Calculated properties

crystal	symmetry	case	theory	theoretical min. direct gap [eV]	measured
Al3As2Sb (11-20)	P3m1, trigonal	6.2 Å film	vdW-DF2	0.337	-
CsCl-type CsI	Pm-3m	(110) surface, 9.9 Å film	HSE06@PBE	4.153	bulk CsI (Pm-3m): band gap 6.2 eV
rutile SnO2	P42/mnm	(110) surface, 6.8 Å film	DFT-LDA	0.994	bulk SnO2 (rutile, P42/mnm): band gap 3.5 eV
ordered Mg0.5Zn0.5Se	-	film, in (11-20) orientation,, about 8 Å thick, with O for the outermost Se	HSE06@PBE	3.231	-